Calculated properties

| Formula | Space group | System | Method | Calculated band-gap energy [eV] |
|---|---|---|---|---|
| pseudocubic Si3P4 | P-43m | +1.5% biaxial strain in the (110) plane | PBE0-1/3 | 2.11 |